Calculated properties

| crystal | space group | system | theory | remark | result |
|---|---|---|---|---|---|
| Tl3Ag5Se4 | Pm | nonmagnetic calculation | DFT (PBE) | - | E_f -0.2 eV per atom |
| Pb2FeWO6 | Pnma | - | r2SCAN+U+rVV10 | - | density 9.42 g/cm3; energy above the lowest-energy combination of other phases -9 meV atom⁻¹ |
| Fe3Si2O6(OH)3 | P31m | - | r2SCAN meta-GGA | the magnetic order is undecided | maximum local magnetic moment 3.56 μ_B; Js 0.85 T; magnitude of the spin polarization at the Fermi level 100 %; energy gain of the FM state over the most stable alternative spin configuration 0.0 meV per magnetic atom |
| CsMgI3 | P63/mmc | - | r2SCAN+rVV10 | - | volume 40 A^3/atom |
| NiFeOF3 | P2_1 | - | r2SCAN+rVV10 | - | density 4.78 g/cm3; energy above the lowest-energy combination of other phases 21 meV atom⁻¹; cohesive energy (E_coh) 4.75 eV per atom |
| Cr2GeO5 | P-1 | transition: Néel | r2SCAN fit to orders | - | Néel temperature in the mean-field approximation from a fit to the energies of magnetic configurations 226 K; Curie–Weiss temperature ΘCW from exchange parameters fitted to magnetic orderings -185 K; magnon bandwidth W from a fit to the energies of magnetic configurations 41 meV; spin-wave velocity (total-energy mapping) 7.0 km s⁻¹ |
| Sb2Po3 | R-3m | - | r2SCAN+D4 | - | density 8.28 g/cm3; energy above the lowest-energy combination of other phases -8 meV atom⁻¹; Fermi-level density of states 0.01 per eV per atom |
| Mg3NF3 | Pm-3m | - | GW (G0W0 from r2SCAN) | - | calculated band gap 7.1 eV |
| CsCN | R3m | - | r2SCAN+rVV10 | - | net spin moment 0.0 μB per atom |
| K2CuP | Cmcm | - | a fit to the RPA's screening (on r2SCAN's bands) | - | reciprocal screening length 1.17 Å⁻¹ |
| ScNiSi | P6_3/mmc | - | r2SCAN meta-GGA | - | density 4.90 g/cm3; cohesive energy (E_coh) 5.27 eV per atom; Fermi-level density of states 0.46 per eV per atom |
| NaSc(CO3)2 | R-3 | nonmagnetic calculation | r2SCAN meta-GGA | - | shear modulus G 35 GPa; elastic modulus (E) 88 GPa |
| MnCrGeO6 | Amm2 | - | r2SCAN+U | - | net spin moment 0.2 μB per atom |
| inverse spinel NiIn2S4 | Imma | - | DFT (PBE) | - | volume 21 A^3/atom |
| CrAsO4 | Cmmm | - | r2SCAN+U+rVV10 | - | maximum local magnetic moment 2.35 μ_B; Js 0.00 T; energy gain of the FM state over the most stable alternative spin configuration -45 meV per magnetic atom |
| GdReO4Cl2 | C2/m | - | r2SCAN meta-GGA | - | calculated direct gap Eg^dir 2.34 eV |